Computed values

| Crystal | Symmetry | Case | Method | Remark | Result |
|---|---|---|---|---|---|
| Al-for-Co substitution at the fluorite CoSi₂ Σ3 (112)[1-10] STGB | - | one solute atom per 1.04 nm² | r²SCAN | not checked against measurements; the fracture surfaces are metastable; the host has moments that may be an artifact | change in Griffith work of interfacial separation per solute atom (Rice-Wang, negative if embrittling), solute at the energetically preferred site on either fracture surface -2.13 eV; ΔW_sep per unit area with the solute on its preferred fracture surface, at the most stable site -0.33 J m⁻²; surface segregation energy from a substitutional site in bulk CoSi₂, solute at its most stable site on either fracture surface (negative if bound) -2.72 eV |
| an isolated pair of neutral Ge and I atoms | - | lowest electronic state found, head-on collision, by centre-of-mass energy | scalar-relativistic PBE0 | not checked against measurements | distance of closest approach r_0 at E = 1 eV 1.931 Å; distance of closest approach r_0 at E = 3 eV 1.850 Å; distance of closest approach r_0 at E = 10 eV 1.677 Å; distance of closest approach r_0 at E = 30 eV 1.445 Å; distance of closest approach r_0 at E = 100 eV 1.151 Å; distance of closest approach r_0 at E = 300 eV 0.904 Å |
| the gas-phase reaction Zr(NMe2)(OMe)3 → Zr(NMe2)(OMe)2 + OMe | - | - | PBE0-D3(BJ) | not checked against measurements | bond dissociation enthalpy (BDE) at 298 K 445.2 kJ mol⁻¹; entropy of reaction at 298 K and 1 bar 164 J/(mol K) |
| monoclinic P21/c Hf₀.₅Zr₀.₅O₂ with 9.38% cation-site Mn doping and 4.69% of O sites vacant for charge compensation | - | stress-free, one quasi-random Zr15Hf14Mn3O61 cell | r²SCAN+rVV10 | not checked against measurements | total energy difference with respect to the polar Pca2_1 polymorph -29.6 meV per formula unit |
| β-Si₃N₄ | P6₃/m | silicon-site carbon (C_Si), neutral, 1e20 defects/cm³, averaged over directions | PBEsol (partly with r²SCAN force constants) + T-matrix and Boltzmann transport | the same calculation in r2SCAN missed its lab check; this method makes the pure crystal's conductivity far too high | lattice thermal conductivity at 300 K with defect scattering from the mass difference only 148 W/(m K); lattice thermal conductivity κ_L at 300 K including only the force-constant perturbation of the defect 131 W/(m K) |
| gaseous TaO(NH2)3⁺ | - | doublet, cation of: triamidooxotantalum | ωB97X-D3(BJ) | - | lowest Hirshfeld group spin population among the amido ligands 0.08; highest amido-group spin population (Hirshfeld) 0.87 |
| a regular Ga-O bond near the interface of amorphous HfO2 on amorphous InGaZnO4 | - | 1.4 Å into the amorphous InGaZnO4 from interface 2, total charge 0, reaction: among the atoms of Ga-O + H2, a step that breaks Ga-O and H-H and forms Ga-O, In-H, Zn-O and O-H | HISS | one path at one site in one model; not checked against measurements | energy change from the isolated neutral site and gaseous H₂ to the initial state 1.39 eV; E_FS relative to neutral site + H₂(g) 1.21 eV |
| N1 Ti2 | P4₂/mnm | titanium-site tin (Sn_Ti) | optB86b-vdW on r²SCAN geometries | not checked against measurements | Sn impurity formation energy, referenced to bulk Sn and bulk Ti 3.93 eV |
| aqueous-phase Ge–H bond breaking by F⁻ attack on a GeH₂(GeH₃)–H cluster representing germanium | - | 3 further explicit waters, etchant at 1 mol/L, direct path with no adduct | ωB97M-V/SMD//B3LYP-D4 | this method missed its lab check | ΔG(separated reactants → reactant complex) at 25 °C 33.1 kJ mol⁻¹; ΔG(separated reactants → TS) at 25 °C for Ge–H rupture accompanied by Ge–F formation and H transfer 175.7 kJ mol⁻¹; Gibbs free energy of the product complex relative to the separated reactants at 25 °C 53.5 kJ mol⁻¹ |
| monoclinic HfO₂ | - | oxygen–zirconium complex (Oᵢ–Zr_Hf), charge -2, atom: Zr with 8 O at 2.08 to 2.52 Å, part of the defect | r²SCAN ΔSCF | such values missed their lab check, which had only other elements | Zr 3d initial-state CLS vs. Zr_Hf (q = 0) -0.36 eV |
| AlMe2Cl adsorbed on hydroxylated hexagonal La2O3(0001), with 10.0 OH per nm² | - | coverage 0.83 per nm², intact | r²SCAN+rVV10 | not checked against measurements; one of several forms of this termination; the surface is metastable, as it has a lower form | adsorption energy referenced to ½ [Me2AlCl]2 -2.10 eV |
| rutile GeO₂ | - | nitrogen–nitrogen complex (N_O–N_O), charge +2 | r²SCAN | - | Bader atomic charge at a single O site (distance to defect centre: 3.6 Å) -1.28 e; Bader atomic charge at a single O site (distance to defect centre: 3.7 Å) -1.27 e; Bader atomic charge at a single O site (distance to defect centre: 4.5 Å) -1.31 e |